First-principles data

Crystal & Space group & Method & Remark & MgAl$_2$O$_4$–MgGa$_2$O$_4$ mixing energy (Fd-3m endmembers as reference) [meV atom⁻¹] \\
\hline
rhombohedral ordered MgAl$_{0.5}$Ga$_{1.5}$O$_4$ & R-3m & DFT-LDA & doubtful: it includes the strain energy of another functional's geometry & 5.397 \\